DFT results

r2SCAN run on Ra₂CmO₄ (Pbam, orthorhombic) finished: effective hole mass along the crystallographic c axis = 1.8 m_e, hole effective mass along [100] = 8.2 m_e
HSE06 run on Cs₂AgNiCl₆ (I4/mmm, tetragonal) finished: calculated smallest valence-to-conduction band separation at the same k-point = 0.80 eV
HSE06 run on NaNpF₅ (C2/c, monoclinic) finished: calculated smallest valence-to-conduction band separation at the same k-point = 4.06 eV
r2SCAN run on YNi3P2 (C2/m) finished: ΔHf = -0.98 eV atom⁻¹
r2SCAN run on Fr₄NpF₁₀ (I4/m, tetragonal) finished: magnetic moment = 0.07 μ_B/atom
r2SCAN+rVV10 run on BaHgSnS₄ (Pnn2, orthorhombic) finished: hole effective mass along [100] = 1.2 m_e, effective hole mass along the crystallographic c axis = 2.0 m_e, hole effective mass along the b axis = 3.8 m_e
r2SCAN run on LaPd₂PtGe (I4mm, tetragonal) finished: bulk modulus B0 = 131 GPa
r2SCAN run on RuRhP (Pnma, orthorhombic) finished: Drude plasma energy ħΩ_p = 1.98 eV, Fermi velocity vF (rms) = 2.08 ×10⁵ m/s, ρλ = 29.1 ×10⁻¹⁶ Ω m², minimum plasma energy ħω_p = 1.91 eV, ωp,max = 2.08 eV, resistivity × MFP along the best axis = 28.0 ×10⁻¹⁶ Ω m²